Within PET-MAD-S 1.6+D3(BJ) (machine-learned potential), trigonal Na3HCl2 (P-3m1, No. 164) is found to have a Hill shear modulus of 16.13 GPa, a VRH-averaged elastic modulus E of 39.57 GPa, an elastic constant C11 of 44.08 GPa, an elastic constant C12 of 15.84 GPa, an elastic constant C13 of 13.59 GPa and an elastic constant C33 of 43.09 GPa.

tetragonal Na3BiS4 (I-42m, No. 121) was studied in PBEsol, where its Hill shear modulus equals 4.65 GPa, its VRH-averaged elastic modulus E equals 13.02 GPa, its elastic constant C11 equals 28.34 GPa, its elastic constant C12 equals 20.33 GPa and its elastic constant C13 equals 20.53 GPa.

Within PBEsol, orthorhombic Ba2CdBi2 (Cmc21, No. 36) is found to have a Hill shear modulus of 15.12 GPa, a VRH-averaged elastic modulus E of 38.66 GPa, a highest zone-center phonon frequency of the computed cell of 118.7 cm-1, a Poisson's ratio (Hill) of 0.278, a longitudinal sound velocity v_l (polycrystalline) of 2.660 km/s and a transverse acoustic velocity v_T in polycrystalline form of 1.474 km/s.

Within Stillinger-Weber (force field), monoclinic ZnHgSe2 (Cm, No. 8) is found to have a Hill shear modulus of 22.41 GPa, a VRH-averaged elastic modulus E of 59.61 GPa, a highest zone-center phonon frequency of the computed cell of 313.8 cm-1, an excess enthalpy over a mechanical mixture of P63mc ZnSe and P63mc HgSe of 15.83 meV atom⁻¹, a Poisson's ratio (Hill) of 0.330 and a longitudinal sound velocity v_l (polycrystalline) of 3.566 km/s.

Within PBEsol, B2Al5As4Sb3 (R3m) is found to have a Hill shear modulus of 35.95 GPa, a VRH-averaged elastic modulus E of 91.98 GPa, an elastic constant C11 of 110.9 GPa, an elastic constant C12 of 44.56 GPa, an elastic constant C13 of 40.75 GPa and an elastic constant C33 of 157.2 GPa.

RbVOBr2Cl2 (C2) was studied in PBEsol, where its Hill shear modulus equals 3.93 GPa, its VRH-averaged elastic modulus E equals 9.88 GPa, its highest zone-center phonon frequency of the computed cell equals 1025 cm-1, its excess enthalpy over a mechanical mixture of C2 RbVOBr4 and C2 RbVOCl4 equals 3.544 meV atom⁻¹, its Poisson's ratio (Hill) equals 0.257 and its longitudinal sound velocity v_l (polycrystalline) equals 1.908 km/s.

Ba2Sr2Pd (P4/mmm) was studied in PET-OMat-S (machine-learned potential), where its Hill shear modulus equals 8.79 GPa, its VRH-averaged elastic modulus E equals 22.53 GPa, its elastic constant C11 equals 30.69 GPa, its elastic constant C12 equals 10.14 GPa, its elastic constant C13 equals 9.77 GPa and its elastic constant C33 equals 34.05 GPa.

cubic Ba2CrSbO6 (Fm-3m, No. 225) was studied in PET-OMat-S (machine-learned potential), where its Hill shear modulus equals 94.06 GPa, its VRH-averaged elastic modulus E equals 230.2 GPa, its Poisson's ratio (Hill) equals 0.224, its longitudinal sound velocity v_l (polycrystalline) equals 6.329 km/s, its transverse acoustic velocity v_T in polycrystalline form equals 3.776 km/s and its Debye temperature (elastic) equals 520.0 K.

Within PBEsol, rhombohedral Pb2SbBr (R-3m, No. 166) is found to have a Hill shear modulus of 18.79 GPa, a VRH-averaged elastic modulus E of 48.29 GPa, an elastic constant C11 of 67.17 GPa, an elastic constant C12 of 24.05 GPa, an elastic constant C13 of 28.48 GPa and an elastic constant C33 of 45.06 GPa.

Within PBEsol, monoclinic Rb2AgTlI4 (P2/m, No. 10) is found to have a Hill shear modulus of 5.84 GPa, a VRH-averaged elastic modulus E of 15.36 GPa, a Poisson's ratio (Hill) of 0.315, a longitudinal sound velocity v_l (polycrystalline) of 2.068 km/s and a transverse acoustic velocity v_T in polycrystalline form of 1.074 km/s.

Within Stillinger-Weber (force field), trigonal Hg8S3SeTe4 (P3m1, No. 156) is found to have a Hill shear modulus of 16.19 GPa, a VRH-averaged elastic modulus E of 43.80 GPa, an elastic constant C11 of 69.65 GPa, an elastic constant C12 of 39.63 GPa, an elastic constant C13 of 37.30 GPa and an elastic constant C33 of 80.07 GPa.

trigonal MnBiSbO6 (P312, No. 149) was studied in PET-OMat-S (machine-learned potential), where its Hill shear modulus equals 45.18 GPa, its VRH-averaged elastic modulus E equals 117.8 GPa, its highest zone-center phonon frequency of the computed cell equals 589.6 cm-1, its Poisson's ratio (Hill) equals 0.304, its longitudinal sound velocity v_l (polycrystalline) equals 4.918 km/s and its transverse acoustic velocity v_T in polycrystalline form equals 2.610 km/s.

Within PBEsol, triclinic Rb3TlSi2Se6 (P1, No. 1) is found to have a Hill shear modulus of 5.99 GPa, a VRH-averaged elastic modulus E of 15.64 GPa, a highest zone-center phonon frequency of the computed cell of 458.5 cm-1, an excess enthalpy over a mechanical mixture of P-1 Tl2SiSe3 and P-1 Rb2SiSe3 of -4.764 meV atom⁻¹, a Poisson's ratio (Hill) of 0.306 and a longitudinal sound velocity v_l (polycrystalline) of 2.233 km/s.

Within SevenNet-l3i5 (machine-learned potential), Ag2TaPO6 (P-1) is found to have a Hill shear modulus of 21.38 GPa, a VRH-averaged elastic modulus E of 56.78 GPa, a highest zone-center phonon frequency of the computed cell of 1019 cm-1, a Poisson's ratio (Hill) of 0.328, a longitudinal sound velocity v_l (polycrystalline) of 3.725 km/s and a transverse acoustic velocity v_T in polycrystalline form of 1.886 km/s.

Within r²SCAN, orthorhombic Ge4SSe2Te (Cmmm, No. 65) is found to have a Hill shear modulus of 46.41 GPa, a VRH-averaged elastic modulus E of 111.0 GPa, a Poisson's ratio (Hill) of 0.195, a longitudinal sound velocity v_l (polycrystalline) of 4.683 km/s, a transverse acoustic velocity v_T in polycrystalline form of 2.881 km/s and a Debye temperature (elastic) of 334.9 K.

Within optPBE-vdW, Sr2HFCl2 (P-4m2) is found to have a Hill shear modulus of 24.93 GPa, a VRH-averaged elastic modulus E of 63.36 GPa, an elastic constant C11 of 81.72 GPa, an elastic constant C12 of 24.04 GPa and an elastic constant C13 of 34.48 GPa.

Within HISS, TaRu3Ga2 (P4/mmm) is found to have a Hill shear modulus of 134.6 GPa, a VRH-averaged elastic modulus E of 343.8 GPa, an elastic constant C11 of 482.2 GPa, an elastic constant C12 of 157.6 GPa, an elastic constant C13 of 149.9 GPa and an elastic constant C33 of 442.2 GPa.

orthorhombic Al3GaC2O2 (Fmm2, No. 42) was studied in PBEsol, where its Hill shear modulus equals 87.51 GPa, its VRH-averaged elastic modulus E equals 219.0 GPa, its highest zone-center phonon frequency of the computed cell equals 802.4 cm-1, its excess enthalpy over a mechanical mixture of P-4m2 Al2CO and P-4m2 Ga2CO equals -12.31 meV atom⁻¹, its Poisson's ratio (Hill) equals 0.251 and its longitudinal sound velocity v_l (polycrystalline) equals 8.376 km/s.

Within PBEsol, BaS3 (Cmcm) is found to have a Hill shear modulus of 9.76 GPa, a VRH-averaged elastic modulus E of 25.73 GPa, a Poisson's ratio (Hill) of 0.319, a longitudinal sound velocity v_l (polycrystalline) of 3.304 km/s and a transverse acoustic velocity v_T in polycrystalline form of 1.704 km/s.

Within PET-OMat-S (machine-learned potential), monoclinic Y4SeS5 (Cm, No. 8) is found to have a Hill shear modulus of 28.54 GPa, a VRH-averaged elastic modulus E of 70.83 GPa, a highest zone-center phonon frequency of the computed cell of 293.3 cm-1, an excess enthalpy over a mechanical mixture of C2/m Y2Se3 and C2/m Y2S3 of -1.775 meV atom⁻¹, a Poisson's ratio (Hill) of 0.241 and a longitudinal sound velocity v_l (polycrystalline) of 4.736 km/s.

triclinic Zn2Cd3HgO6 (P1, No. 1) was studied in MACE-MPA-0+D3(BJ) (machine-learned potential), where its Hill shear modulus equals 19.44 GPa, its VRH-averaged elastic modulus E equals 55.01 GPa, its highest zone-center phonon frequency of the computed cell equals 491.6 cm-1, its excess enthalpy over a mechanical mixture of Cc ZnCd2O3 and Cc ZnHg2O3 equals 0.921 meV atom⁻¹, its Poisson's ratio (Hill) equals 0.415 and its longitudinal sound velocity v_l (polycrystalline) equals 4.369 km/s.

Within PET-OMAD-S (machine-learned potential), orthorhombic TaNbN2 (Cmc21, No. 36) is found to have a Hill shear modulus of 195.5 GPa, a VRH-averaged elastic modulus E of 483.6 GPa, a Poisson's ratio (Hill) of 0.237, a longitudinal sound velocity v_l (polycrystalline) of 6.942 km/s, a transverse acoustic velocity v_T in polycrystalline form of 4.076 km/s and a Debye temperature (elastic) of 611.5 K.

Within r²SCAN, L10 PdCu (P4/mmm, No. 123) is found to have a Hill shear modulus of 49.89 GPa, a VRH-averaged elastic modulus E of 136.6 GPa, an energy relative to the CsCl-type phase of 0.34 meV atom⁻¹ and a Poisson's ratio (Hill) of 0.369.

BaLaAuTe3 (P21/m) was studied in PET-OMAD-S (machine-learned potential), where its Hill shear modulus equals 13.53 GPa, its VRH-averaged elastic modulus E equals 35.65 GPa, its Poisson's ratio (Hill) equals 0.318, its longitudinal sound velocity v_l (polycrystalline) equals 2.719 km/s, its transverse acoustic velocity v_T in polycrystalline form equals 1.406 km/s and its Debye temperature (elastic) equals 143.8 K.